{"formula": "monoclinic Cd5Hg2STe6", "sg": "Cm", "case": "(001) in-plane biaxial strain of +2.4%, no out-of-plane cell relaxation", "xc": "LDA", "remark": "doubtful: the gap is so narrow that the bands may be crossed or inverted", "calculated band gap [eV]": 0.02}
{"formula": "orthorhombic LaFe", "sg": "Cmcm", "case": "keeping the LaPd lattice", "xc": "PBEsol+DMFT", "calculated band gap [eV]": 0.00}
{"formula": "monoclinic C13H11Br2N2Sb", "sg": "Cm", "xc": "BEEF-vdW", "calculated band gap [eV]": 1.99}
{"formula": "rhombohedral Rb3NbSe3Te", "sg": "R3m", "xc": "HSE06", "calculated band gap [eV]": 2.62}
{"formula": "tetragonal Pd5Cu3", "sg": "P4/mmm", "case": "keeping the Au5Cu3 lattice", "xc": "optB88-vdW", "calculated band gap [eV]": 0.00}
{"formula": "monoclinic KHCl2", "sg": "P2_1/m", "xc": "rev-vdW-DF2", "calculated band gap [eV]": 5.16}
{"formula": "trigonal Ti3SbO2", "sg": "P-3m1", "case": "under 6 GPa", "xc": "HISS", "calculated band gap [eV]": 0.00}
{"formula": "monoclinic C6H4S4", "sg": "P2_1/c", "xc": "r2SCAN+D3(BJ)-ATM", "calculated band gap [eV]": 1.43}